rubidium fluoroborate (RbBF4) (space group No. 62), neutral vacancy on the B sublattice, boron-rich environment by r²SCAN → formation energy 13.81 eV
TeS0.5O1.5 (space group No. 92), random substitutional alloy by r²SCAN (remark: The cell didn't keep the structure that is given, since its atoms moved up to 1.8 Å from their sites, so its values are those of a distorted form) → mixing energy 66.7 meV/atom, interaction parameter 0.533 eV per shared site, density 4.69 g/cm³, volume above Vegard's law 11.5 %
La2Pd4InGa3 (space group P-4m2), (001) surface, ending in half a plane of Pd over La and, on the other side, ending in half a plane of Pd over InGa by r²SCAN → mean surface energy 1.22 J/m², mean tensile surface stress averaged over directions 0.6 N/m
sapphire (aluminum(III) oxide), substitutional C on the Al site complexed with substitutional C on the Al site by HSE06 (remark: the host may rearrange around C_Al–C_Al(0); C_Al–C_Al(0) may not be converged) → metastable transition level above valence band (+1/0) 1.06 eV, metastable transition level below conduction band (+1/0) 7.04 eV, metastable transition level above valence band (0/-1) 5.75 eV, metastable transition level below conduction band (0/-1) 2.36 eV
BiSc(BO3)2 (space group No. 148), vacancy on the Bi sublattice by r2SCAN with HSE06 band edges → emission width at 300 K (electron capture at charge -2) 0.85 eV
Sr4SnSe5(110) (space group No. 79), outermost layer SrSe, subsurface SrSe, SrSe and SrSe, from the bulk band edges by r2SCAN+rVV10 → ionization potential 4.15 eV
h-boron nitride (space group No. 194), vacancy on the B sublattice complexed with substitutional Mg on the B site by HSE06 (remark: Mg_B–v_B(-4) may not be converged; Mg_B–v_B can rearrange into a lower defect; shallow levels aren't counted) → lowest stable charge -4 e
Cu2CdSiS4(105) (space group No. 121), outermost layer S, subsurface Cu, Si, S and S, from the bulk band edges by r²SCAN → ionization potential 5.27 eV
double perovskite Ba2CaTeO6, Ba antisite on the Ca site by r2SCAN with HSE06 band edges (remark: further charges may be stable) → transition level above valence band (+1/0) 0.72 eV, transition level below conduction band (+1/0) 4.50 eV
Au2(Se2O5)(SeO3)2 (space group No. 15), substitutional F on the O site, 8f site at (0.13, 0.05, 0.75) by DD-RSH-CAM (remark: further charges may be stable) → transition level above valence band (+1/0) 2.58 eV, transition level below conduction band (+1/0) 1.64 eV
alpha-KHoW(110), outermost layer O, subsurface 2 O, from the bulk band edges by r²SCAN (remark: 4f levels left out) → electron affinity 3.20 eV
BaMgBiF(101) (space group No. 129), outermost layer Ba, subsurface MgF, from the bulk band edges by HSE06 → ionization potential 2.96 eV
dirubidium tungstate (Rb2WO4) (space group No. 12), substitutional Co on the W site by r2SCAN with HSE06 band edges → unpaired electrons (charge +1) 2, unpaired electrons (charge -2) 5
Al7BN8 (space group No. 8), P in an interstitial position by HSE06 → emission width at 300 K (hole capture at charge 0) 0.78 eV
DyAl3C3 (space group P63/mmc), C vacancy, site 4f at 1/3 2/3 0.09 by r2SCAN with HSE06 band edges (remark: further charges may be stable; By its imaginary polar vibration the perfect crystal would distort at 0 K, and these numbers are for the undistorted form; 4f levels left out) → transition level above valence band (+2/+1) 0.48 eV, transition level below conduction band (+2/+1) 0.01 eV, transition level above valence band (+1/0) 0.48 eV, transition level below conduction band (+1/0) 0.00 eV
ordered AlSb0.5As0.5 (space group No. 115), vacancy on the Sb sublattice by r2SCAN+rVV10 with HSE06 band edges (remark: further charges may be stable) → transition level above valence band (+1/-1) 0.48 eV, transition level below conduction band (+1/-1) 0.85 eV